DFT results

clean Si-Co-Si trilayer-terminated CoSi2(111), surface Co atom (bonded to 7 Si, and to Br of the adsorbate; 0.5 Å below the adsorbate-free surface's top heavy atom) beside adsorbed atomic Br, coverage 0.91 × 10¹⁴ cm⁻²
functional: r²SCAN ΔSCF on r²SCAN+rVV10 geometries
remark: its lab check passed, but had no case like this
Co 2p3/2 chemical shift referenced to the substrate's own Co 2p3/2 line: -0.32 eV
initial-state part of BE(Co 2p3/2) − BE(substrate Co 2p3/2): -0.13 eV
relaxation contribution to the Co 2p3/2 chemical shift with respect to the substrate peak: -0.19 eV

Co(0001)-(1×1)-H with H in all fcc hollows, surface Co atom (bonded to 12 Co; 2.0 Å below the surface's top heavy atom; one of 16 alike)
functional: r²SCAN ΔSCF on r²SCAN+rVV10 geometries
remark: about the mean of a spin-split line
Co 2p3/2 chemical shift referenced to the substrate's own Co 2p3/2 line: -0.01 eV
initial-state part of BE(Co 2p3/2) − BE(substrate Co 2p3/2): 0.20 eV
relaxation contribution to the Co 2p3/2 chemical shift with respect to the substrate peak: -0.21 eV